Computed values

Task: estimate the PBEsol ΔSCF on r2SCAN+rVV10 geometries result for a C atom (bonded to 3 H and N; one of 4 alike) of intact adsorbed SiH2(NMe2)2 on clean (110) surface of NiAl (coverage = 1.08/nm2) (remark: its lab check passed, but had no case like this; the hole is probably overscreened in this small cell).
Answer: C 1s core-level binding energy relative to E$_F$ (calibrated against one experimental peak) 286.10 eV

Q: What does HSE give for H at an interstitial site in amorphous Ga-Zn oxide (Ga:Zn = 5:1 at. ratio) (remark: a learned potential made the glass; not checked against measurements; leaves out levels buried in the valence band; some of its traps are shallow in r2SCAN, and may ionise in a larger cell)?
A: The standard deviation over sites of the filled Kohn-Sham defect level (charge -1, as a hydroxyl beside two trapped electrons) is 0.50 eV.

Q: What does LDA on r2SCAN+rVV10 geometries give for Si replacing Ga at the 180° (10$\bar{1}$0) DW in wurtzite-phase GaN (IDB*-type inversion domain wall (zigzag), defect in the +1 charge state, areal defect density 1/99 Å⁻², flat-wall migration) (remark: not checked against measurements; uncorrected for its images' field, which can attract the wall)?
A: The domain-wall step barrier through the defect, easier direction is 3.722 eV, the barrier to the wall stepping through the defect in the less favorable direction is 3.886 eV, the overall activation energy for the domain wall to cross the defect, easier direction is 3.722 eV and the overall energy barrier for the domain wall to pass the defect, harder direction is 3.886 eV.

Task: estimate the GGA-PBEsol result for a cluster of 2 Bi atoms on the bare AlN(10$\bar{1}$0) surface (lowest total energy among the structures sampled, no cluster-surface reaction) (remark: the same calculation in r2SCAN+rVV10 missed its lab check).
Answer: energy gain per atom on clustering of isolated adatoms (positive if clustering is favourable) 0.78 eV, energy cost of splitting off one atom as an isolated adatom 1.57 eV and average binding energy per atom of the supported cluster, free-atom reference (positive = bound) 2.98 eV

Task: estimate the HSE06 on r2SCAN geometries result for an O atom (bonded to 1 In, 1 Ga and 1 Zn; 3.80 Å from the defect) at interstitial H (charge +1; as a hydroxyl; nearest metals Zn at 2.4 Å, Zn at 2.4 Å, Ga at 2.7 Å, In at 2.9 Å and Zn at 3.4 Å) in InGaZnO$_4$ (amorphous, low density, 4.75 g/cm³) (remark: such values missed their lab check; a learned potential made the glass).
Answer: nuclear quadrupole coupling constant C_Q of ¹⁷O 4.62 MHz

Task: estimate the r²SCAN result for ZnO (P63mc) with F on 1.39% of the O sites (5.9×10²⁰ cm⁻³) (periodic array of neutral dopants, at the undoped r2SCAN lattice) (remark: not checked against measurements).
Answer: SOC-induced change in E$_F$ − E$_{CBM}$ (undoped host, rigid-band approximation, same electron concentration) 0.000 eV

Q: What does RPBE give for the Σ83 coincidence site lattice (119)[1$\bar{1}$0] symmetric tilt boundary in fcc Ir (remark: not checked against measurements)?
A: The work of separation, W$_{sep}$ is 3.79 J/m^2.

Task: estimate the HSE result for P on N's site in beta-Si3N4 (P63/m) (charge -1, spin 1/2, on the N site with 3 Si at a mean 1.74 Å, about C1 symmetry, nucleus: N with 3 Si at 1.70 to 1.75 Å, 1.75 Å from the atom with the most spin) (remark: this charge is never the stable one).
Answer: a$_{iso}$(¹⁴N) 79.4 MHz, b(¹⁴N) in A∥ = a + 2b 3.43 MHz, local spin population from Voronoi analysis 0.095 electrons, integrated s spin density inside the atomic PAW sphere 0.024 electrons and integrated p spin density inside the atomic PAW sphere 0.042 electrons

Task: estimate the r2SCAN+rVV10 result for atomic S on single-layer graphene (isolated adatom).
Answer: d$_{TS}$(ad–C), shortest, lowest-barrier hop 1.94 Å, adatom height at the transition state of the easiest hop, relative to the clean surface's outermost atom 2.28 Å, q$_{Bader}$(TS), lowest-barrier hop -0.33 e and adatom local spin magnetic moment, magnitude, by Hirshfeld analysis at the saddle of the minimum-barrier hop 0.00 μB

Q: What does ωB97M-V//PBE0-D3(BJ) give for the gas-phase reaction SiH3(NSi2H6) + NH3 → SiH2(NH2)(NSi2H6) + H2 (NSi2H6: disilylamido)?
A: The ΔH$_{rxn}$ at 298 K is -55.1 kJ/mol, the ΔG$_{rxn}$ at 298 K and 1 bar is -50 kJ/mol, the ΔG$_{rxn}$ at 500 K and 1 bar is -47 kJ/mol and the ΔG$_{rxn}$ at 700 K and 1 bar is -45 kJ/mol.

Q: What does harmonic transition-state theory on r2SCAN+rVV10//rev-vdW-DF2 give for SiH$_2$F* → SiH$_2$* + F* on the Si-terminated Mo$_3$Si(110) surface (remark: the same calculation in rev-vdW-DF2 missed its lab check on barriers)?
A: The log10 of the forward rate constant in s⁻¹ at 200 °C is 8.8, the log10 of the forward rate constant in s⁻¹ at 300 °C is 9.4, the log10 of the forward rate constant in s⁻¹ at 400 °C is 9.9 and the common logarithm of the rate constant of the back reaction in s⁻¹ per site, at 300 °C and unit coverages is 9.4.

Task: estimate the HSE06 ΔSCF result for an N atom (bonded to 1 H at 1.01 Å and 3 Ga at 1.95 Å; bonded to the added H; 3.7 Å into the Al0.25Ga0.75N from the interface at the Ga face (0001) of GaN) at interstitial H (charge +1; 2.7 Å into the Al0.25Ga0.75N from the interface at the Ga face (0001) of GaN) in a stack of fully strained Al$_{0.25}$Ga$_{0.75}$N on (0001) GaN (remark: atoms' shifts narrowly missed their lab check; one small model of the interface; the alloy is an ordered stand-in).
Answer: XPS binding-energy shift of N 1s from the same atom's defect-free value 1.26 eV

Q: What does transition-state theory on r2SCAN+rVV10 give for the reaction OH* + pyrrole → NC4H4* + H2O on a-HfO$_2$ slab with 6.7 surface OH per nm² (in-plane cell area 1.19 nm², pressure of the gas 10 Pa) (remark: this method missed its lab check on sticking probabilities; an approximate top, which may be no true saddle; one patch of a glass that a learned potential made)?
A: The log10 of the site-normalized net reaction rate in s⁻¹ at 150 °C, with competing channels neglected is -3.3, the log10 of the site-normalized net reaction rate in s⁻¹ at 250 °C, with competing channels neglected is -2.0, the log10 of the site-normalized net reaction rate in s⁻¹ at 350 °C, with competing channels neglected is -1.0 and the log10 of the site-normalized net reaction rate in s⁻¹ at 450 °C, with competing channels neglected is -0.3.

Task: estimate the r²SCAN result for polar orthorhombic (Pca21) Hf0.5Zr0.5O2 with Sc on 12.5% of the cation sites and compensating vacancies on 3.12% of the O sites (stress-free, one quasi-random Hf14Zr14Sc4O62 cell, single domain, axis 1 the long one and 3 along the polarization as counted from fluorite) (remark: not checked against measurements; functionals disagree widely).
Answer: d33 piezoelectric coefficient 0.0 pm/V and effective piezoelectric coefficient d33,f of a clamped film along c -0.98 pm/V

Task: estimate the r²SCAN result for (111) cleavage through a layer of substitutional Be on Si sites in Si (Fd$\bar{3}$m, No. 227) (1.95 Be atoms/nm² (1 per 4 primitive surface cells), charge-neutral supercell, cleaved between atomic layers 2.36 Å apart) (remark: on a k-mesh that may miss the band edges).
Answer: calculated E$_g$ with the two halves rigidly pulled apart by 2.2 Å 0.00 eV

Task: estimate the rev-vdW-DF2//r2SCAN+rVV10 result for the reaction Ru(EtCp)2 → Ru(EtCp)* + EtCp* (Ru(EtCp)2 = bis(ethylcyclopentadienyl)ruthenium) at a full inhibitor layer of butanethiol (bound by BuSH → C4H9S* + ½ H2; 5.9 per nm²), less one molecule per cell, on clean Mo(110) (1.54 nm² periodic slab model) (remark: not checked against measurements; a product has no bond to the surface, and might desorb; the inhibitors move aside, over an unknown barrier).
Answer: ΔE, separated reactants → adsorbed products 0.81 eV

Task: estimate the ωB97M-V//PBE0-D3(BJ) result for the gas-phase reaction Al(Me-amd)I2 → Al(CH3NC(CH3)NCH2)I2 + H (Me-amd: N,N'-dimethylacetamidinate) (remark: not checked against measurements).
Answer: Δ$_r$H(298 K) 372.5 kJ/mol

Task: estimate the RPBE on r2SCAN+rVV10 geometries result for one W atom on free-standing monolayer 1H-WS2 with O in place of one S of the upper face (remark: the same calculation in r2SCAN+rVV10 missed its lab check; a lower state that displaces an atom of the sheet isn't counted).
Answer: E$_{sheet}$ + E$_{free}$ atom − E$_{sheet}$+atom at the most stable site 2.60 eV and energy of the most strongly bound site measured from the adatom state on the pristine sheet -1.78 eV

Task: estimate the r2SCAN+rVV10 result for Zn/Ti co-substituted wurtzite AlN with cation-site fractions of 25% Zn and 25% Ti (stress-free, Al$_{24}$Zn$_{12}$Ti$_{12}$N$_{48}$ SQS supercell, one configuration).
Answer: average AIM (Bader) charge of Al 2.50 e, average AIM (Bader) charge of Zn 1.12 e, average AIM (Bader) charge of Ti 2.03 e and average AIM (Bader) charge of N -2.04 e

Q: What does r2SCAN+rVV10 give for wurtzite GaN with Be on 25% of the cation sites and Sn on 25% of the cation sites (stress-free, one quasi-random Ga24Be12Sn12N48 cell)?
A: The theoretical density is 5.981 g/cm³, the effective polar phonon frequency perpendicular to the c axis is 504 cm-1 and the effective polar phonon frequency along the c axis is 493 cm-1.

Q: What does scalar-relativistic PBE0 give for an isolated pair of neutral F and K atoms (lowest electronic state found, relative to the separate atoms) (remark: not checked against measurements)?
A: The energy relative to the separated atoms at R = 0.4 Å is 812.3 eV, the energy relative to the separated atoms at R = 0.45 Å is 614.2 eV, the energy relative to the separated atoms at R = 0.5 Å is 464.7 eV, the energy relative to the separated atoms at R = 0.6 Å is 257.8 eV, the energy relative to the separated atoms at R = 0.7 Å is 144.4 eV and the energy relative to the separated atoms at R = 0.8 Å is 83.47 eV.

Task: estimate the HSE result for interstitial H near the interface of pseudomorphic Si0.5Ge0.5 on Si(001) (7.4 Å into the Si0.5Ge0.5 from interface 1, bonded to 1 Ge + 1 Si at charge +1, bonded to 1 Si at charge -1) (remark: one site in one model; shallow levels aren't counted).
Answer: preferred charge state in the p-type limit (Fermi level at the Si$_{0.5}$Ge$_{0.5}$ VBM) 1 e and q (E$_F$ at Si$_{0.5}$Ge$_{0.5}$ CBM) -1 e

Q: What does r2SCAN on r2SCAN+rVV10 geometries give for a Br atom (bonded to H, and to Rh of the surface) of intact adsorbed HBr on clean Rh(111) (coverage = 1.01/nm2) (remark: at best metastable, as a reacted form is lower)?
A: The Br Bader charge (ground state) is -0.07 e, the Br Bader charge (core-hole state, incl. hole charge) is 0.23 e and the Bader electrons gained by the adsorbate upon core-hole creation (overestimates the charge transfer) is 0.65.

Task: estimate the B2GP-PLYP-D3(BJ)//ωB97X-D3(BJ) result for the electron-induced dipolar dissociation of gaseous HfHCl$_3$ into Cl⁻ and HfHCl$_2$⁺ (remark: not checked against measurements).
Answer: E$_{th}$ (thermochemical, 0 K) 9.48 eV